Computed values

According to GGA-PBEsol, MnFe3Co (Imm2) (remark: doubtful) has a N(E) within ~0.2 eV of EF of 1.262 states/eV per atom, a spin polarization near EF of -18.73 %, a Voigt–Reuss–Hill shear modulus of 162.7 GPa, an isotropic Young's modulus in the Voigt–Reuss–Hill (VRH) scheme of 396.3 GPa, a maximum local spin moment of 1.434 μB and a Poisson's ratio (Hill) of 0.218. At the TM level, Pt_Mg^× in MgTiPtPd (F-43m) (supercell size: 32 atoms, reference: pure elements) shows a defect formation enthalpy ΔHf of 0.19 eV. According to HSE06, a neutral Li interstitial in FrAsTeO6 (P312) (27-atom cell) has a calculated largest energy gap near the Fermi level of 3.825 eV and a calculated HOMO-LUMO gap of 0.000 eV. According to LDA, Si_Sn (next to 1 Bi and 5 Sb) in Sn5BiSb4 (Fmmm) (1-in-15 replacement) has a N(E) within ~0.4 eV of EF of 0.519 states/eV per atom.